Computed values

With hybrid DFT (HSE06), we obtain for Zn3Cd2MgTe6 in No. 156 a lattice parameter a of 4.475 Å, a unit-cell parameter c of 22.05 Å, a mass per unit volume of 5.259 g/cc and an average nearest-neighbor distance of 2.718 Å.
With DFT (r2SCAN), we obtain for V6Ge2P in No. 189 a lattice parameter a of 6.661 Å, a unit-cell parameter c of 3.127 Å, a mass per unit volume of 6.660 g/cc and an average nearest-neighbor distance of 2.424 Å.
With DFT (PBEsol), we obtain for B3N2P in No. 44 (+2.4% (100) biaxial strain) a lattice parameter a of 2.755 Å, a b lattice parameter of 8.598 Å, a unit-cell parameter c of 4.034 Å, a mass per unit volume of 3.176 g/cc, an average nearest-neighbor distance of 1.674 Å and a min. P–1NN distance of 1.864 Å.
Calculations on InTaO4 (indium orthotantalate) in No. 65 (+3% (001) biaxial strain) with hybrid DFT (HSE06) yield a lattice parameter a of 6.950 Å, a b lattice parameter of 7.208 Å, a unit-cell parameter c of 3.091 Å, a mass per unit volume of 7.716 g/cc, an average nearest-neighbor distance of 2.024 Å and a min. In–1NN distance of 2.138 Å.